Computed values

Crystal  Space group  Case  Method  Remark  Result
otherwise hydrogen-terminated Si(001) 2x1 surface  -  reaction Ge2H6(g) → Ge2H5* + H* (dissociative adsorption) at the two atoms of one dimer (bare Ge and bare Ge), 2.36 nm² supercell  RPBE//r2SCAN+rVV10  r2SCAN+rVV10 missed its lab check on barriers  activation barrier from the adsorbed state 0.37 eV; ΔE‡ measured from the infinitely separated reactants 0.62 eV; reverse activation energy 1.72 eV; overall energy barrier (largest rise from any state to a later one) 0.62 eV
gas-phase dissociation Cu(acac)(NH3) → Cu(NH3) + acac  -  acac: acetylacetonato  B2GP-PLYP-D3(BJ)//ωB97X-D3(BJ)  not checked against measurements  bond dissociation energy D_0 4.24 eV
Lu2AlSi2  Immm  crystal structure from r²SCAN, cell edges a, b, c in order of increasing length  HSE06 + Boltzmann transport with a constant mean free path  not checked against measurements  Δρ⊥/ρ0 (orbital, averaged over three axes, Bλ = 100 T·nm) 1.3 %; Δρ⊥/ρ0 (orbital, averaged over three axes, Bλ = 1000 T·nm) 37 %; orbital contribution to the longitudinal magnetoresistance at Bλ = 100 T nm, averaged over x, y and z 0.56 %; orbital contribution to the longitudinal magnetoresistance at Bλ = 1000 T nm, averaged over x, y and z 13 %
reaction Ti(N(CH3)2)2* + H* → Ti(N(CH3)2)* + HN(CH3)2* on Si-terminated C49-TiSi2(021) (axes a < c < b)  -  -  RPBE//rev-vdW-DF2  this method puts whole depositions too far uphill  reaction energy for separately adsorbed reactants and products -0.27 eV
HfSi  Pnma  stoichiometric crystal  r2SCAN + transition-state theory with r2SCAN vibrations  this method missed its lab check on diffusion in compounds; a lower path may exist  diffusion activation energy Q of Hf in the c direction at 300 °C (net atomic transport, not tracer) 6.09 eV; lg D of Hf parallel to c at 100 °C, mass-transport diffusivity rather than tracer diffusivity, D in cm² s⁻¹ -82.2; lg D of Hf parallel to c at 300 °C, mass-transport diffusivity rather than tracer diffusivity, D in cm² s⁻¹ -53.6; lg D of Hf parallel to c at 400 °C, mass-transport diffusivity rather than tracer diffusivity, D in cm² s⁻¹ -45.6; pre-exponential factor of the net-transport (non-tracer) diffusion coefficient of Hf along the c axis 0.9 cm²/s; ΔV* for Hf diffusion ∥ c (net transport, not tracer) 1.60 atomic volumes
reaction Mo((CH3)3CN)2(N(CH3)2)2* → Mo((CH3)3CN)2(N(CH3)2)* + N(CH3)2* on Mo(110) precovered with 1.1 (CH3)3CN per nm²  -  supercell area of 1.75 nm²  harmonic transition-state theory on optB88-vdW//rev-vdW-DF2  the same calculation in rev-vdW-DF2 missed its lab check on clean surfaces' barriers; the barrier may be far too high, as the top wasn't joined to the reactant; no saddle, as the path falls straight to the products; may be too fast, as any rise to the separated fragments isn't counted  log10(reaction probability per collision from the gas) at 300 °C, site blocking by the layer ignored 0.0
diamond cubic Si  Fd-3m  Ag on Si's site next to interstitial H, charge -1, spin 1/2, about Cs symmetry, nucleus: H with 1 Si at 1.55 Å and 1 Ag at 1.76 Å, part of the defect, 2.92 Å from the atom with the most spin  PBEsol on HSE06 geometries  not fully relaxed  ¹H isotropic hyperfine coupling constant -1.59 MHz; T(¹H) (A∥ = A_iso + 2T) -1.17 MHz; Voronoi spin population of the atom 0.020 electrons
antipolar orthorhombic (Pbca) ZrO2 with Mg on 3.12% of the cation sites and compensating vacancies on 1.56% of the O sites  -  clamped to the polar phase's (111) plane at +2% biaxial strain, in its own lowest orientation, one quasi-random Zr31MgO63 cell  GGA-PBEsol  not checked against measurements  ΔE relative to the polar Pca2_1 film 3.6 meV per formula unit
bare TiN(100) slab  -  reaction [C5H4N]* + Mo(PhEt)2 → [C5H4N]Mo(PhEt)* + PhEt (Mo(PhEt)2 = bis(ethylbenzene)molybdenum) at a full inhibitor layer of pyridine (bound by pyridine → C5H4N* + ½ H2; 4.5 per nm²), less one molecule per cell,, surface cell area 1.78 nm²  rev-vdW-DF2//r2SCAN+rVV10  not checked against measurements; a structure isn't fully relaxed; from a constrained structure, not a true saddle  transition-state level, with the zero of energy at the separated reactants 2.06 eV
amorphous Al2O3 with 7.2 OH per 100 Å² of surface  -  butyltrihydroxysilane adsorbed, surface cell area 1.11 nm²  transition-state theory on r2SCAN+rVV10  not checked against measurements; one patch of a glass that a learned potential made; the slab has a lower form  Arrhenius activation energy Ea,des for desorption of the intact molecule, T = 250 °C 1.95 eV; log10 of the frequency factor for molecular desorption in s⁻¹ at 250 °C 21.2; log10(k_des/s⁻¹) for molecular desorption at 150 °C -2.1; log10(k_des/s⁻¹) for molecular desorption at 250 °C 2.3; log10(k_des/s⁻¹) for molecular desorption at 350 °C 5.3; log10(k_des/s⁻¹) for molecular desorption at 450 °C 7.5
NH2-terminated AlN(0001) with NH3 replacing NH2 on one in four of the top Al atoms  -  F atom (in C4HF5; bonded to C; F-C 1.32 Å; one of 2 alike) of reacted hexafluorobutadiene (split into C4HF5 (with H from the slab, on N) and F (with no bond to the surface)), adsorption density 1.00 nm⁻²  HSE06 ΔSCF on r2SCAN+rVV10 geometries  its lab check passed, but had no case like this; the slab has an unscreened polarization field; the slab's own field lowers the top's lines by roughly 0.55 eV against the substrate's; other products may be lower  EB(F 1s) (adsorbate-free surface E_vac = 0, calibrated to one experimental line) 691.91 eV
InGaZnO4  P2/m  vacant In site next to an interstitial H atom (Va_In–H_i), Ga and Zn ordered in rows, charge -1, spin 1/2, on the In site with 6 O at a mean 2.19 Å, about Cs symmetry, nucleus: O with 1 Zn at 2.02 Å and 2 In at 2.22 to 2.23 Å, with the most spin  HSE  -  smallest-magnitude principal value of the ¹⁷O hyperfine tensor 81.9 MHz; ¹⁷O A-tensor eigenvalue of intermediate magnitude 82.8 MHz; largest-magnitude principal value of the ¹⁷O hyperfine tensor -315 MHz; core-polarization contribution to the ¹⁷O isotropic hyperfine coupling constant 114 MHz